Computed values

amorphous InGaZnO4 of low density (5.53 g/cm³), O atom (bonded to 1 In and 2 Ga; 2.75 Å from the defect) at interstitial H (charge -1; as H on metal; nearest metals Ga at 1.5 Å, Ga at 2.5 Å, Zn at 2.8 Å, Ga at 3.3 Å and Ga at 3.4 Å) by DFT-r2SCAN (remark: such values missed their lab check; a learned potential made the glass; usually not the lowest form at this charge; includes a lasting rearrangement of the glass) -> quadrupole coupling C_Q of ¹⁷O 5.99 MHz, field-gradient asymmetry η 0.79